Computed values

crystal & system & theory & remark & result \\
\hline
H at the coincidence boundary between Ru (0001) and hexagonal wurtzite AlN (000-1) terminated by N & most stable site, solute coverage 1 atom per 0.76 nm², 4:3 coincidence cell, 30° rotation, AlN strained 0.5% and 0.5% & r²SCAN & an idealized interface, with no sites tried inside the AlN & shortest H-Ru distance from the solute 1.74 Å; shortest H-N distance from the solute 2.36 Å; Bader charge of the H solute -0.22 e; Voronoi volume of the H solute 8.5 Å³ \\
hydrogen segregated at the Ru(0001)∥O-terminated α-quartz SiO2(0001) coincidence interface & most stable site, solute coverage 1 atom per 0.82 nm², 13:4 coincidence cell, 13.9° rotation, SiO2 strained -0.9% and -0.9% & r²SCAN & an idealized interface, with no sites tried inside the SiO2 & shortest H-Ru distance from the solute 1.83 Å; shortest H-O distance from the solute 2.51 Å; Bader charge of the H solute -0.22 e; Voronoi volume of the H solute 12.2 Å³ \\